Simulation summary

With DFT (PBEsol), we obtain for ScInAl2N4 (P3m1) (-2% uniaxial strain along [0001]) an E(ε) − E(0) of 3.261 meV atom⁻¹ and a uniaxial tensile stress (negative in compression) of -3.803 GPa.

Calculations on tetragonal Y4AuZn (P4/mmm, no. 123) (+1.2% biaxial strain in the (001) plane) with MACE-MPA-0 (machine-learned potential) yield an E(ε) − E(0) of 1.793 meV atom⁻¹ and a mean in-plane stress (negative in compression) of 0.886 GPa.

Calculations on a two-dimensional crystal of WS2 (tungsten(IV) sulfide) (-0.5% biaxial strain in its plane) with Stillinger-Weber (force field) yield an E(ε) − E(0) of 0.697 meV atom⁻¹ and an average in-plane stress (tensile positive) of -0.800 N/m.

Calculations on orthorhombic GeSc2S2Te2 (Imm2, no. 44) (+1.5% uniaxial strain along [010], other dimensions held) with r2SCAN+rVV10 yield an E(ε) − E(0) of 2.449 meV atom⁻¹ and a uniaxial tensile stress (negative in compression) of 2.044 GPa.

With SevenNet-0 (machine-learned potential), we obtain for tetragonal Cs2RbNbOF5 (I4mm, no. 107) (-1% biaxial strain in the (100) plane) an E(ε) − E(0) of 0.526 meV atom⁻¹ and a mean in-plane stress (negative in compression) of -0.403 GPa.

Calculations on high quartz (silicon(IV) oxide) (-1.6% uniaxial strain along [0001]) with DFT (r2SCAN) yield an E(ε) − E(0) of 1.290 meV atom⁻¹ and a uniaxial tensile stress (negative in compression) of -1.612 GPa.

With DFT (PBEsol), we obtain for trigonal Pb3Mg3SSe5 (P3m1, no. 156) (+1.5% shear strain between [0001] and [1-100]) an E(ε) − E(0) of 0.709 meV atom⁻¹ and a shear stress component of 0.638 GPa.

Calculations on monoclinic Ga2Al2NP3 (Cm, no. 8) (+2% biaxial strain in the (100) plane) with PET-OMat-S (machine-learned potential) yield an E(ε) − E(0) of 9.049 meV atom⁻¹ and a mean in-plane stress (negative in compression) of 3.980 GPa.